Calculated properties

According to HSE06, Sr₂Pd₄P₃(100) surface (space group I-4m2) (8.4 Å film) has an electronic DOS in a window of about ±0.2 eV centered on the Fermi energy of 0.366 states/eV per atom.

According to r²SCAN, the (311) facet of auricupride (AuCu₃) (6.7 Å film) has a vacuum work function of 4.5 eV.

According to HSE06, ordered Sn₀.₅Ge₀.₅(10-10) surface (space group P6₃/mmc) (11.2 Å film, hydrogen-capped) has a computed minimum vertical band gap of 0.958 eV.

At the r²SCAN level, Co incorporated on the Mn sublattice (11-fold site) in Mn₅FeGe₃ (space group P6₃/mcm) (1 in 20) shows an electronic DOS in a window of about ±0.4 eV centered on the Fermi energy of 0.563 states/eV per atom, a spin polarization near the Fermi level of -41.65 %, a total magnetic moment per cell of 74.07 Bohr magnetons and a max. atomic spin moment m_s of 3.589 Bohr magnetons.

Experimentally, In0.25Ga0.75Sb (alloy, F-43m) has a band gap of 0.5 eV (polycrystal, 300 K, electrical and optical). According to M06, ordered In₀.₂₅Ga₀.₇₅Sb (space group Pm) has a computed maximum gap around the Fermi energy of 0.869 eV and a computed energy gap between occupied and unoccupied states of 0.869 eV.

According to LDA, Cd incorporated on the Pd sublattice (site 2 of 3) in Ca₄Pd₃Sb₈ (space group P-4m2) (1 in 6) (remark: doubtful: it includes the strain energy of another functional's geometry) has a substitutional energy of 1.0 eV.

According to vdW-DF2, a neutral native P interstitial in BaGaP₂O₈ (space group C2/m) (36-atom cell, from the pure elements) (remark: doubtful: it includes the strain energy of another functional's geometry) has an energy of formation of -3.1 eV.

According to PBEsol, In₂AlN₂As (space group Imm2) has an average volume per atom of 17 Å³/atom.

According to r²SCAN, Br substituting for F (site 1 of 5) in NaHf2VF11 (space group C2/m) (1 in 22) has a computed maximum gap around the Fermi energy of 2.861 eV and a computed energy gap between occupied and unoccupied states of 1.991 eV.

At the r2SCAN+SOC level, CaPtAs(11-20) surface (space group P-6m2) (8.4 Å film) shows a vacuum work function of 3.9 eV.

At the PBEsol level, YLu3Sc4In2N10 (space group C2) shows an average volume per atom of 12 Å³/atom.

At the PBEsol level, Si₂C(110) surface (space group P2/m) (7.7 Å film) shows a surface energy of 1.6 J/m².

According to r²SCAN, YRhZnCd₃ (space group R3m) has an average volume per atom of 19 Å³/atom.

According to r²SCAN, ordered Sn₀.₁₂₅Ge₀.₁₂₅Si₀.₇₅ (space group Amm2) has a cell parameter a of 3.960 Å, a b-axis length of 7.944 Å and a c of 11.23 Å.

According to PBEsol+D3, BiSb₆As (space group R3m) has a heat of formation of 0.0 eV atom⁻¹.

At the r2SCAN+rVV10 level, Sr₂Ca₃Zn₂ (space group P-1) shows an electronic DOS in a window of about ±0.4 eV centered on the Fermi energy of 1.070 states/eV per atom.

At the r2SCAN+D3(BJ)-ATM level, Br incorporated on the Te sublattice (site 2 of 2) in TaTe₂H (space group R3m) (1 in 32) (remark: doubtful) shows a substitutional energy of 0.5 eV.

At the PBEsol level, a film, in (110) orientation, of YScPd₂ (about 7 Å thick, with Ni for the outermost Pd) shows a computed E_gap of 0.0 eV.

At the r²SCAN level, Sr₃SnGe₂F₁₈ (space group R32) shows an effective mass of electrons of 0.70 m0.

According to N12, Cu incorporated on the Si sublattice in PtGaSi (space group F-43m) (1 in 8) has a substitutional energy of 0.8 eV.

According to PBEsol, Rb₂MnCu₂Te₄(001) surface (space group C2/m) (9.6 Å film) has a magnetization M of 0.4 μB/atom.

According to SCAN, CsKNa₂Te₂(10-10) surface (space group P-3m1) (18.5 Å film) has a computed minimum vertical band gap of 1.660 eV.

According to r²SCAN, Ru₄Rh₃Ni(11-20) surface (space group P-6m2) (4.0 Å film) has a surface energy of 2.9 J/m².

At the PBEsol level, ordered Al₀.₅In₀.₅O (space group I4mm) shows a bulk modulus K of 110 GPa.

According to SOGGA, neutral interstitial Cu in ScPbIO₆ (space group P312) (27-atom cell) has a total magnetic moment per cell of 1 Bohr magnetons and a max. atomic spin moment m_s of 0.387 Bohr magnetons.

According to r2SCAN-L, Al substituting for Ni in HfNi2Si2 (space group I4/mmm) (1 in 10) (remark: doubtful: it includes the strain energy of another functional's geometry) has a substitutional energy of 1.0 eV.

According to PBEsol+D3(BJ), Sb incorporated on the Zn sublattice (next to 4 S) in Zn₃S₂Se (space group P31m) (16.7% Sb) (remark: doubtful: the cells may differ in a second way, such as a distortion that only some of them made, so their differences needn't come from the stated change) has a computed maximum gap around the Fermi energy of 0.782 eV.

At the HSE06 level, Sn6SiO8 (space group F-43m) shows a computed maximum gap around the Fermi energy of 2.219 eV and a computed energy gap between occupied and unoccupied states of 2.219 eV.

According to LDA, CrSeI (space group P2₁/m) has a max. atomic spin moment m_s of 3.400 Bohr magnetons.

At the PBEsol+DMFT level, Sc3Mn2PdGe3 (space group Amm2) (remark: not the ground state) shows a highest long-lived on-site d-electron moment in the paramagnetic (PM) phase of 2.564 Bohr magnetons and a max. instantaneous d moment of 3.007 Bohr magnetons.

According to PBEsol, Sn incorporated on the Sb sublattice (site 1 of 2) in ordered AlAs₀.₆Sb₀.₄ (space group Cm) (1 in 6) has a substitutional energy of 1.1 eV.

According to HSE06, Pb substituting for Na in NaBaAgSnSe4 (space group I-4) (1 in 4) has a computed maximum gap around the Fermi energy of 1.691 eV and a computed energy gap between occupied and unoccupied states of 0.000 eV.